formula & case & theory & remark & result \\
\hline
the reaction Al(CH3CH(CH2)CH3)2Cl* → Al(CH3CH(CH2)CH3)2* + Cl* on Al/Ir-terminated IrAl(110) & - & rev-vdW-DF2 & this method missed its lab check; an adsorbate has partly split; the saddle has no imaginary mode on a rigid slab; the saddle is mainly another motion than the bond's breaking & activation barrier from the adsorbed reactant 0.18 eV \\
surface reaction SiI$_{3}$OC(CH$_{3}$)(CHC(CH$_{3}$)(O))(ads) → acac(ads) + SiI$_{3}$(ads) on CsCl-type RuSi(110) with Ru/Si termination & acac: acetylacetonate & rev-vdW-DF2 & this method missed its lab check; a lower, chelated state may have been missed; it probably has a faster way to split; only an estimate, as no saddle converged & activation barrier from the adsorbed reactant 0.60 eV \\
the reaction CH3C(CH3)OH* → CH3C(CH2)OH* + H* on Mo(110) & - & r2SCAN+rVV10//rev-vdW-DF2 & the same calculation in rev-vdW-DF2 missed its lab check & activation barrier from the adsorbed reactant 0.33 eV \\
decomposition of adsorbed CH$_{3}$C(C)CH to adsorbed CH$_{3}$CCH and adsorbed atomic carbon on Al/Co-terminated CoAl(110) & - & r2SCAN+rVV10//rev-vdW-DF2 & the same calculation in rev-vdW-DF2 missed its lab check; the slab's lower magnetic state isn't used & activation barrier from the adsorbed reactant 0.56 eV \\
the reaction SiHCH3* → SiCH3* + H* on W(110) & - & RPBE//rev-vdW-DF2 & - & activation barrier from the adsorbed reactant 0.03 eV \\
splitting of adsorbed CO into adsorbed carbon and oxygen atoms on the (211) surface of iridium already carrying 3.7 oxygen atoms per square nanometer & supercell area of 1.09 nm² & RPBE//rev-vdW-DF2 & - & activation barrier from the adsorbed reactant 3.05 eV; reverse activation barrier from the separately adsorbed products 0.83 eV; energy of the transition state relative to the gas-phase reactant 1.45 eV; energy of the transition state less that on the clean surface, both relative to the gas 1.05 eV \\
the reaction SiH2I2* → SiHI2* + H* on Si-terminated Mo3Si(110) & - & optB88-vdW//rev-vdW-DF2 & the same calculation in rev-vdW-DF2 missed its lab check; it probably has a faster way to split & activation barrier from the adsorbed reactant 0.10 eV; energy of the transition state relative to the gas-phase reactant -1.64 eV \\
dissociation of adsorbed SiH$_{3}$N(CH$_{3}$)$_{2}$ into adsorbed N(CH$_{3}$)$_{2}$ and SiH$_{3}$ on Si-terminated ZrSi$_{2}$(021) (lattice parameters c < a < b) & - & RPBE//rev-vdW-DF2 & the path may rise further; only an estimate, as no saddle converged; the reactant is unbound in this method, so this means little & activation barrier from the adsorbed reactant 0.17 eV \\
surface reaction CH$_{3}$CCH_ads → CH$_{3}$CC_ads + H_ads on single-crystal Rh(111) & - & RPBE//rev-vdW-DF2 & - & activation barrier from the adsorbed reactant 1.06 eV; energy of the transition state relative to the gas-phase reactant -0.80 eV \\
surface reaction NCCHO_ads → CHCN_ads + O_ads on single-crystal Cu(111) & - & r2SCAN+rVV10//rev-vdW-DF2 & the same calculation in rev-vdW-DF2 missed its lab check & activation barrier from the adsorbed reactant 1.10 eV; energy of the transition state relative to the gas-phase reactant -0.02 eV \\
the reaction Me-amd* → CH3NC(CH2)NCH3* + H* on Si-terminated IrSi(011) (axes b < a < c) & Me-amd: N,N'-dimethylacetamidinate & rev-vdW-DF2 & this method missed its lab check & activation barrier from the adsorbed reactant 1.20 eV \\
surface reaction CH$_{2}$C(CH)CH$_{2}$_ads → CH$_{2}$C(C)CH$_{2}$_ads + H_ads on single-crystal Ru(10$\bar{1}$5) & - & r2SCAN+rVV10//rev-vdW-DF2 & the same calculation in rev-vdW-DF2 missed its lab check & activation barrier from the adsorbed reactant 0.02 eV \\
the reaction Al(C2H5)2(EtCp)* → Al(C2H5)(EtCp)* + C2H5* on Al-terminated RuAl(100) & - & optB88-vdW//rev-vdW-DF2 & the same calculation in rev-vdW-DF2 missed its lab check & activation barrier from the adsorbed reactant 0.67 eV; energy of the transition state relative to the gas-phase reactant -1.17 eV \\
the reaction SiCl3N(CH3)2* → N(CH3)2* + SiCl3* on Si-terminated TiSi(210) (axes b < c < a) & - & r2SCAN+rVV10//rev-vdW-DF2 & the same calculation in rev-vdW-DF2 missed its lab check; only an estimate, as no saddle converged & activation barrier from the adsorbed reactant 1.03 eV; energy of the transition state relative to the gas-phase reactant 0.13 eV \\
the reaction CH2CHCH* → C2H2* + CH2* on Ni-terminated δ-Ni2Si(100) (axes b < a < c) & - & optB88-vdW//rev-vdW-DF2 & the same calculation in rev-vdW-DF2 missed its lab check; the surface itself rearranges & activation barrier from the adsorbed reactant 1.24 eV \\
the reaction Al(MeCp)(CH3)* → Al(MeCp)* + CH3* on Al/Sc-terminated Al3Sc(111) & - & r2SCAN+rVV10//rev-vdW-DF2 & the same calculation in rev-vdW-DF2 missed its lab check & activation barrier from the adsorbed reactant 0.60 eV \\
splitting of CCHCHCHCCHC* into co-products CCHCHCHC* and CHC* on the (111) face of nickel & - & rev-vdW-DF2 & this method missed its lab check & activation barrier from the adsorbed reactant 0.89 eV \\
the reaction SiClCH2CHCH2* → CH2CHCH2* + SiCl* on Si-terminated NiSi2(111) & - & rev-vdW-DF2 & this method missed its lab check & activation barrier from the adsorbed reactant 0.70 eV \\
surface reaction CH$_{3}$CH(CH$_{3}$)NCHCNCH(CH$_{3}$)CH$_{3}$_ads → CH$_{3}$CH(CH$_{3}$)NCHC_ads + CH$_{3}$CH(CH$_{3}$)N_ads on CoSi$_{2}$(111), Si termination & - & RPBE//rev-vdW-DF2 & - & activation barrier from the adsorbed reactant 1.20 eV \\
the reaction CHNH2* → CHNH* + H* on Si/Ti-terminated C54-TiSi2(131) (axes a < b < c) & - & RPBE//rev-vdW-DF2 & - & activation barrier from the adsorbed reactant 1.08 eV \\
reaction TiCpCl3* → TiCl3* + (Cp)* on Al-terminated γ-TiAl(110) & - & rev-vdW-DF2 & this method missed its lab check; DFT didn't follow the whole path; the saddle is mainly another motion than the bond's breaking & activation barrier from the adsorbed reactant 1.01 eV; energy of the transition state relative to the gas-phase reactant 0.08 eV \\
dissociation of adsorbed CoH into adsorbed Co and adsorbed H on Co/Si-terminated CoSi(100) & - & rev-vdW-DF2 & this method missed its lab check; the top lies below the separated reactants or products & activation barrier from the adsorbed reactant 0.36 eV \\
CHCCHCCH(ads) → CHCCH(ads) + CHC(ads) on PtSi(011) with Si termination, axes b < a < c & - & r2SCAN+rVV10//rev-vdW-DF2 & the same calculation in rev-vdW-DF2 missed its lab check; a much lower path may exist & activation barrier from the adsorbed reactant 2.34 eV \\
reaction Mo((CH3)3CN)2(N(CH3)2)2(NH2)* → Mo((CH3)3CN)2(N(CH3)2)2* + NH2* on Mo/N-terminated β-Mo2N(001) & - & optB88-vdW//rev-vdW-DF2 & the same calculation in rev-vdW-DF2 missed its lab check & activation barrier from the adsorbed reactant 0.37 eV \\
*Ta(CH$_{3}$O)$_{3}$(NH) → *Ta(CH$_{3}$OH)(CH$_{3}$O)$_{2}$N on ε-TaN(10$\bar{1}$1) (N-terminated) & - & rev-vdW-DF2 & this method missed its lab check & activation barrier from the adsorbed reactant 1.22 eV \\
surface reaction PtO(ads) → Pt(ads) + O(ads) on Pt(111) & - & rev-vdW-DF2 & this method missed its lab check; the barrier may be far too high, as the path may not begin at the reactant's lowest pose & activation barrier from the adsorbed reactant 0.83 eV \\
surface reaction CHCC_ads → CH_ads + C2_ads on Al$_{3}$Ti(110), Al termination & - & optB88-vdW//rev-vdW-DF2 & the same calculation in rev-vdW-DF2 missed its lab check & activation barrier from the adsorbed reactant 1.64 eV \\
surface reaction SiClOH_ads → OH_ads + SiCl_ads on Mo$_{5}$Si$_{3}$(110), Si termination & - & r2SCAN+rVV10//rev-vdW-DF2 & the same calculation in rev-vdW-DF2 missed its lab check & activation barrier from the adsorbed reactant 0.97 eV \\
splitting of chemisorbed SiCl$_{3}$ into adsorbed SiCl$_{2}$ and a chlorine adatom on Si-terminated TaSi$_{2}$(10$\bar{1}$2) & - & r2SCAN+rVV10//rev-vdW-DF2 & the same calculation in rev-vdW-DF2 missed its lab check & activation barrier from the adsorbed reactant 0.30 eV \\
the reaction SiH3* → SiH2* + H* on Si-terminated NbSi2(10-12) & - & r2SCAN+rVV10//rev-vdW-DF2 & the same calculation in rev-vdW-DF2 missed its lab check & activation barrier from the adsorbed reactant 0.20 eV \\
the reaction Al(CH2CHCH2)Cl* → AlCl* + CH2CHCH2* on Al/Ni-terminated NiAl(110) & - & rev-vdW-DF2 & this method missed its lab check; the saddle has no imaginary mode on a rigid slab & activation barrier from the adsorbed reactant 0.37 eV \\
the reaction CH2NH* → CH2N* + H* on Hf/N-terminated HfN(100) & - & RPBE//rev-vdW-DF2 & the program warned about an electronic state & activation barrier from the adsorbed reactant 1.65 eV; energy of the transition state relative to the gas-phase reactant 0.20 eV \\